formula & system & method & remark & activation barrier relative to the adsorbed reactant [eV] \\
\hline
reaction Rh(acac)(cod)* → Rh(cyclo[CH2CH2CHCHCH2CHCHCH])(acac)* + H* on Rh(111) precovered with 11.4 Al per nm² & 1.57 nm² cell, acac: acetylacetonate, cod: 1,5-cyclooctadiene & rev-vdW-DF2 & this method missed its lab check on clean surfaces' barriers; a bond is so stretched that an adsorbate may be little more than its pieces; the layer has a lower arrangement that the search missed; the search may have missed a lower arrangement of the layer & 1.43 \\
reaction H$_2$* → 2 H* on Ru(0001) precovered with 2.5 MeCp per nm² & surface cell area 1.59 nm² & rev-vdW-DF2 & this method missed its lab check on clean surfaces' barriers; an adsorbed state may be short-lived & 0.00 \\
CH$_2$OH* → CHOH* + H* on Ir(100) & - & rev-vdW-DF2 & this method missed its lab check; the saddle is mainly another motion than the bond's breaking & 0.34 \\
the reaction MoO2Cl2* → MoO2Cl* + Cl* on Mo(321) precovered with 7.2 CO per nm² & 1.11 nm² cell & RPBE//rev-vdW-DF2 & the layer rearranges into a higher form than its reference, and a lower one may exist; it may split as it lands; the barrier may be too high, as the path starts above the reactants' lowest state; the surface itself rearranges & 1.06 \\